Simulation summary

Task: estimate the r²SCAN result for Ga2LaPt2Sc [P-3m1, trigonal].
Answer: free-carrier plasma energy without interband screening 4.21 eV, smallest principal Drude plasma energy ħω_p 3.96 eV, lowest bulk plasmon energy 13.48 eV, −ε′/ε″ (633 nm) 0.25, α_s (opaque sample) 45 % and luminous transmittance of a 10 nm thick film 41 %

Q: What does r²SCAN give for CrFeRh4Ga2 [P4/mmm]?
A: The free-carrier plasma energy without interband screening is 1.95 eV, the smallest principal Drude plasma energy ħω_p is 1.87 eV, the lowest bulk plasmon energy is 14.62 eV, the α_s (opaque sample) is 45 %, the luminous transmittance of a 10 nm thick film is 18 % and the spectral width of the hyperbolic regime is 0.00 eV.

Task: estimate the r²SCAN result for La2PdGa7 [P4mm].
Answer: free-carrier plasma energy without interband screening 3.30 eV, smallest principal Drude plasma energy ħω_p 2.38 eV, lowest bulk plasmon energy 13.52 eV, −ε′/ε″ (633 nm) 0.17, α_s (opaque sample) 36 % and luminous transmittance of a 10 nm thick film 18 %

Q: What does r²SCAN give for Ba2MgAg6Zn [C2/m]?
A: The free-carrier plasma energy without interband screening is 3.45 eV, the smallest principal Drude plasma energy ħω_p is 3.11 eV, the lowest bulk plasmon energy is 7.78 eV, the −ε′/ε″ (633 nm) is 1.0, the α_s (opaque sample) is 31 % and the luminous transmittance of a 10 nm thick film is 39 %.

Q: What does r²SCAN give for Cu3NiSi4Zr2 [P-4m2, tetragonal]?
A: The free-carrier plasma energy without interband screening is 4.44 eV, the lowest bulk plasmon energy is 18.25 eV, the α_s (opaque sample) is 45 %, the luminous transmittance of a 10 nm thick film is 22 %, the spectral width of the hyperbolic regime is 0.00 eV and the mean imaginary dielectric constant ε₂ due to interband transitions at wavelengths of 800 to 2500 nm is 24.

Task: estimate the r²SCAN result for Ba3Pt2Sn7 [Cmmm, orthorhombic].
Answer: free-carrier plasma energy without interband screening 3.76 eV, smallest principal Drude plasma energy ħω_p 2.58 eV, lowest bulk plasmon energy 11.71 eV, −ε′/ε″ (633 nm) 0.29, α_s (opaque sample) 41 % and luminous transmittance of a 10 nm thick film 31 %

Task: estimate the r²SCAN result for Ca5La [P4/mmm, tetragonal].
Answer: free-carrier plasma energy without interband screening 2.50 eV, smallest principal Drude plasma energy ħω_p 2.01 eV, lowest bulk plasmon energy 4.28 eV, energy width of the transparent range above the plasmon 0.00 eV, −ε′/ε″ (633 nm) 1.4 and α_s (opaque sample) 31 %

Task: estimate the r²SCAN result for Hf5Ni2Pt [Ibam, orthorhombic].
Answer: free-carrier plasma energy without interband screening 2.23 eV, smallest principal Drude plasma energy ħω_p 1.51 eV, lowest bulk plasmon energy 16.79 eV, −ε′/ε″ (633 nm) 0.14, α_s (opaque sample) 41 % and luminous transmittance of a 10 nm thick film 25 %

Task: estimate the r²SCAN result for NP2Ti6 [C2/m, monoclinic].
Answer: free-carrier plasma energy without interband screening 2.87 eV, smallest principal Drude plasma energy ħω_p 1.86 eV, lowest bulk plasmon energy 19.53 eV, α_s (opaque sample) 45 %, luminous transmittance of a 10 nm thick film 21 % and spectral width of the hyperbolic regime 0.00 eV

Q: What does r²SCAN give for As4Ca3Ni4 [Immm, orthorhombic]?
A: The free-carrier plasma energy without interband screening is 3.53 eV, the smallest principal Drude plasma energy ħω_p is 3.17 eV, the lowest bulk plasmon energy is 16.27 eV, the −ε′/ε″ (633 nm) is 0.19, the α_s (opaque sample) is 50 % and the luminous transmittance of a 10 nm thick film is 41 %.

Task: estimate the r²SCAN result for As2LaPd5 [Immm, orthorhombic].
Answer: free-carrier plasma energy without interband screening 3.02 eV, smallest principal Drude plasma energy ħω_p 2.86 eV, lowest bulk plasmon energy 13.90 eV, −ε′/ε″ (633 nm) 0.02, α_s (opaque sample) 46 % and luminous transmittance of a 10 nm thick film 32 %

Q: What does r²SCAN give for NdB6 (neodymium hexaboride) [Pm-3m, cubic]?
A: The free-carrier plasma energy without interband screening is 5.95 eV, the lowest bulk plasmon energy is 1.97 eV, the energy width of the transparent range above the plasmon is 0.29 eV, the −ε′/ε″ (633 nm) is 0.10, the α_s (opaque sample) is 41 % and the luminous transmittance of a 10 nm thick film is 84 %.

Q: What does r²SCAN give for Au2ScZr [P4/mmm, tetragonal]?
A: The free-carrier plasma energy without interband screening is 4.69 eV, the smallest principal Drude plasma energy ħω_p is 3.04 eV, the lowest bulk plasmon energy is 12.15 eV, the −ε′/ε″ (633 nm) is 0.51, the α_s (opaque sample) is 42 % and the luminous transmittance of a 10 nm thick film is 46 %.

Task: estimate the r²SCAN result for Sc3Ru4Ga [P4/mmm].
Answer: free-carrier plasma energy without interband screening 6.11 eV, smallest principal Drude plasma energy ħω_p 5.54 eV, lowest bulk plasmon energy 11.68 eV, α_s (opaque sample) 41 %, luminous transmittance of a 10 nm thick film 38 % and spectral width of the hyperbolic regime 0.00 eV

Q: What does r²SCAN give for TaPd12Sn3 [P4/mmm]?
A: The free-carrier plasma energy without interband screening is 2.20 eV, the smallest principal Drude plasma energy ħω_p is 1.12 eV, the −ε′/ε″ (633 nm) is 0.13, the α_s (opaque sample) is 37 %, the luminous transmittance of a 10 nm thick film is 15 % and the spectral width of the hyperbolic regime is 0.00 eV.

Q: What does r2SCAN+rVV10 give for AgSb2 [P-3m1, trigonal]?
A: The free-carrier plasma energy without interband screening is 7.30 eV, the smallest principal Drude plasma energy ħω_p is 6.91 eV, the lowest bulk plasmon energy is 6.43 eV, the −ε′/ε″ (633 nm) is 0.45, the α_s (opaque sample) is 26 % and the luminous transmittance of a 10 nm thick film is 9 %.

Task: estimate the r²SCAN result for Ca2LaSi6 [P6/mmm, hexagonal].
Answer: free-carrier plasma energy without interband screening 5.13 eV, smallest principal Drude plasma energy ħω_p 3.28 eV, lowest bulk plasmon energy 14.32 eV, −ε′/ε″ (633 nm) 1.7, α_s (opaque sample) 33 % and luminous transmittance of a 10 nm thick film 50 %

Q: What does r²SCAN give for Cu2MgPd6 [P42/mnm, tetragonal]?
A: The free-carrier plasma energy without interband screening is 4.55 eV, the −ε′/ε″ (633 nm) is 0.61, the α_s (opaque sample) is 32 %, the luminous transmittance of a 10 nm thick film is 27 %, the spectral width of the hyperbolic regime is 0.00 eV and the mean imaginary dielectric constant ε₂ due to interband transitions at wavelengths of 800 to 2500 nm is 45.

Task: estimate the r²SCAN result for Ba2Ga3GeZn4 [P-4m2, tetragonal].
Answer: free-carrier plasma energy without interband screening 4.60 eV, smallest principal Drude plasma energy ħω_p 3.28 eV, lowest bulk plasmon energy 11.51 eV, −ε′/ε″ (633 nm) 0.07, α_s (opaque sample) 39 % and luminous transmittance of a 10 nm thick film 27 %

Q: What does r²SCAN give for CScSnY2 [P4/mmm, tetragonal]?
A: The free-carrier plasma energy without interband screening is 3.00 eV, the lowest bulk plasmon energy is 14.20 eV, the interband threshold energy E_ib is 0.57 eV, the α_s (opaque sample) is 55 %, the luminous transmittance of a 10 nm thick film is 29 % and the spectral width of the hyperbolic regime is 0.00 eV.

Q: What does r²SCAN give for Ca2MgZn2 [Immm, orthorhombic]?
A: The free-carrier plasma energy without interband screening is 5.05 eV, the smallest principal Drude plasma energy ħω_p is 3.81 eV, the lowest bulk plasmon energy is 10.31 eV, the −ε′/ε″ (633 nm) is 2.1, the α_s (opaque sample) is 22 % and the luminous transmittance of a 10 nm thick film is 47 %.

Task: estimate the r²SCAN result for Ga2In7Sr3 [Cmmm, orthorhombic].
Answer: free-carrier plasma energy without interband screening 4.22 eV, smallest principal Drude plasma energy ħω_p 3.38 eV, lowest bulk plasmon energy 11.28 eV, −ε′/ε″ (633 nm) 0.24, α_s (opaque sample) 35 % and luminous transmittance of a 10 nm thick film 20 %

Q: What does r²SCAN give for LaMgSc2 [P4mm, tetragonal]?
A: The free-carrier plasma energy without interband screening is 2.88 eV, the smallest principal Drude plasma energy ħω_p is 1.67 eV, the lowest bulk plasmon energy is 11.42 eV, the −ε′/ε″ (633 nm) is 0.48, the α_s (opaque sample) is 36 % and the luminous transmittance of a 10 nm thick film is 27 %.

Q: What does r²SCAN give for ScRhIn [Cmcm]?
A: The free-carrier plasma energy without interband screening is 3.92 eV, the smallest principal Drude plasma energy ħω_p is 3.63 eV, the lowest bulk plasmon energy is 12.23 eV, the −ε′/ε″ (633 nm) is 0.10, the α_s (opaque sample) is 44 % and the luminous transmittance of a 10 nm thick film is 28 %.

Q: What does r²SCAN give for Ba2Nb4O9Ta [P4/mmm, tetragonal]?
A: The free-carrier plasma energy without interband screening is 3.05 eV, the smallest principal Drude plasma energy ħω_p is 0.85 eV, the lowest bulk plasmon energy is 13.49 eV, the interband threshold energy E_ib is 0.69 eV, the α_s (opaque sample) is 62 % and the luminous transmittance of a 10 nm thick film is 51 %.

Q: What does r²SCAN give for DyGa2Ni [Cmcm, orthorhombic]?
A: The free-carrier plasma energy without interband screening is 4.01 eV, the smallest principal Drude plasma energy ħω_p is 3.17 eV, the lowest bulk plasmon energy is 14.50 eV, the −ε′/ε″ (633 nm) is 0.28, the α_s (opaque sample) is 44 % and the luminous transmittance of a 10 nm thick film is 27 %.

Task: estimate the r²SCAN result for Mg2Rh5SiP2 [P4/mbm].
Answer: free-carrier plasma energy without interband screening 4.53 eV, smallest principal Drude plasma energy ħω_p 2.99 eV, lowest bulk plasmon energy 20.19 eV, α_s (opaque sample) 44 %, luminous transmittance of a 10 nm thick film 31 % and spectral width of the hyperbolic regime 0.00 eV

Q: What does r²SCAN give for MgRh4Sc5 [P4/mmm, tetragonal]?
A: The free-carrier plasma energy without interband screening is 3.77 eV, the smallest principal Drude plasma energy ħω_p is 3.47 eV, the lowest bulk plasmon energy is 11.23 eV, the −ε′/ε″ (633 nm) is 0.39, the α_s (opaque sample) is 42 % and the luminous transmittance of a 10 nm thick film is 42 %.

Task: estimate the r²SCAN result for As3Ti4 [I-43d, cubic].
Answer: free-carrier plasma energy without interband screening 2.58 eV, lowest bulk plasmon energy 19.95 eV, −ε′/ε″ (633 nm) 0.21, α_s (opaque sample) 45 %, luminous transmittance of a 10 nm thick film 36 % and mean imaginary dielectric constant ε₂ due to interband transitions at wavelengths of 800 to 2500 nm 41

Q: What does r²SCAN give for Ga2La8Mg [Immm, orthorhombic]?
A: The free-carrier plasma energy without interband screening is 2.42 eV, the smallest principal Drude plasma energy ħω_p is 2.34 eV, the lowest bulk plasmon energy is 10.62 eV, the −ε′/ε″ (633 nm) is 0.48, the α_s (opaque sample) is 33 % and the luminous transmittance of a 10 nm thick film is 20 %.

Q: What does r²SCAN give for Au2CuMg8 [Immm, orthorhombic]?
A: The free-carrier plasma energy without interband screening is 6.05 eV, the smallest principal Drude plasma energy ħω_p is 5.77 eV, the lowest bulk plasmon energy is 10.94 eV, the −ε′/ε″ (633 nm) is 0.49, the α_s (opaque sample) is 25 % and the luminous transmittance of a 10 nm thick film is 18 %.

Q: What does r²SCAN give for Ca3Ir2Si3 [Cmcm, orthorhombic]?
A: The free-carrier plasma energy without interband screening is 3.29 eV, the smallest principal Drude plasma energy ħω_p is 1.79 eV, the lowest bulk plasmon energy is 14.94 eV, the α_s (opaque sample) is 45 %, the luminous transmittance of a 10 nm thick film is 38 % and the spectral width of the hyperbolic regime is 0.00 eV.